{"formula": "cubic thorium monophosphide", "sg": "Fm3̄m", "measured": "formation enthalpy -83.2 kcal/mol (single crystal, 298 K)", "xc": "r²SCAN", "formation energy [eV/atom]": -1.74}
{"formula": "rhombohedral lithium fluoride", "sg": "R3̄m", "measured": "LiF (Fm-3m): band gap 14.0 eV (approximate value)", "xc": "HSE", "computed least direct gap [eV]": 11.51}